Calculated properties

evGW0@r²SCAN run on BiLiSSe (R3m, no. 160) finished: calculated bandgap = 2.0 eV
DFT (LDA) run on WAl (Cmcm) finished: electronic DOS in a window of about ±0.2 eV centered on the Fermi energy = 0.607 states/eV per atom, mean magnitude of the group velocity on the Fermi surface = 4.009 10⁵ m/s
v2-sregTM run on InAgPdCo (Pmmm, no. 47) finished: net magnetic moment μ = 0.4 μB per atom
MACE-MPA-0 (machine-learned potential) run on Sn2AuNi2 (P3m1, no. 156), at 12 gigapascals (remark: without LO-TO splitting) finished: highest optical phonon frequency at Γ = 262 cm⁻¹
GFN1-xTB (tight binding) run on In6PAs5 (P-4m2, no. 115) (remark: without LO-TO splitting) finished: highest optical phonon frequency at Γ = 335 cm⁻¹
DFT (r2SCAN) run on AgScMg4 (P4/mmm, no. 123) finished: volume = 21 Å³ per atom
DFT (r2SCAN) run on Ga2InYN4 (I-4, no. 82), biaxially strained by -3.6% in the (001) plane finished: static dielectric constant ε_0 = 11
PBEsol0 run on NiWF6 (R-3) finished: net magnetic moment μ = 0.0 μB per atom
DFT (r2SCAN) run on LaTeF (P4/nmm, no. 129) finished: min. optical phonon freq. at Γ (imag. as negative) = 73.38 cm⁻¹, direction-averaged lattice contribution to the thermal conductivity at room temperature = 2.367 W/m-K, κ_L perpendicular to c at room temperature = 2.733 W/m-K, κ_L along the c axis at room temperature = 1.635 W/m-K, lattice thermal conductivity (κ_xx + κ_yy + κ_zz)/3 at room temperature with one isotope per element = 2.385 W/m-K
HSEsol run on GaAlFe6Si4 (I4/mmm, no. 139), uniaxial strain ∥ [001]: -1.5% finished: calculated bandgap = 0.0 eV
hybrid DFT (HSE06) run on AuSrSb (P-6m2, no. 187), +1.6% strain along the [11-20] axis, no transverse cell relaxation finished: calculated bandgap = 0.0 eV
DFT-PBEsol run on Rb4HClBr2 (P2/m, no. 10), uniaxial strain ∥ [001]: -1% (remark: without LO-TO splitting) finished: highest optical phonon frequency at Γ = 451 cm⁻¹